Calculated properties

Q: What does MS-B86bl give for the (11-20) surface of Mo3Co2NiSi3 (space group P3m1) (7.6 Å film)?
A: The D(E) averaged from about 0.2 eV below to about 0.2 eV above EF is 0.712 states/eV per atom.

Q: What does HISS+SOC give for PtB(11-20) surface (space group P-3m1) (slab thickness = 4.6 Å)?
A: The D(E) averaged from about 0.2 eV below to about 0.2 eV above EF is 0.233 states/eV per atom.

Q: What does HSE06 give for a thin (111)-oriented layer of TaRh3 (thickness ≈ 11 Å, Co substituted for the outermost Rh)?
A: The D(E) averaged from about 0.2 eV below to about 0.2 eV above EF is 0.250 states/eV per atom, the spin polarization near the Fermi level is -23.09 % and the largest single-site spin moment (m_max) is 1.965 μB.

Q: What does BEEF-vdW give for VAu3(100) surface (space group P4/nmm) (slab thickness = 9.3 Å)?
A: The D(E) averaged from about 0.2 eV below to about 0.2 eV above EF is 0.489 states/eV per atom.